DFT results

tetragonal AlNi<sub>3</sub>Pt<sub>4</sub> in I4/mmm, #139 by HSEsol (remark: doubtful: the cell and its end members may not have kept one structure) -> E<sub>mix</sub> (ref. NiPt and AlPt, both P4/mmm) -85.61 meV atom⁻¹